crystal & system & theory & remark & a_iso(¹¹⁵In) [MHz] & principal value of A(¹¹⁵In) with the smallest magnitude [MHz] & ¹¹⁵In hyperfine interaction along the principal axis of second-strongest coupling [MHz] & largest-magnitude principal value of the ¹¹⁵In hyperfine tensor [MHz] \\
\hline
amorphous InGaZnO4 (cooled at 270 K/ps) & In atom (neighbours O at 2.14, 2.14, 2.16, 2.18 and 2.24 Å; nearest metal Zn at 3.08 Å; 2.29 Å from the defect) at an O vacancy (charge +1; the missing O was bonded to 2 In, 1 Ga and 1 Zn; nearest metals Ga at 1.9 Å, Zn at 2.0 Å, In at 2.2 Å, In at 2.3 Å and Ga at 3.7 Å) & LAK on r2SCAN geometries & not checked against measurements; a learned potential made the glass; it may ionize in a larger cell; the isotropic part lacks core polarization; this form is never the stable one in HSE06 & 744 & 731 & 733 & 769 \\